Task: estimate the DFT-r2SCAN result for Ag2Zn3Ga3 (space group C2/m).
Answer: permittivity at 633 nm (ε1) -16 and permittivity at 633 nm (ε2) 33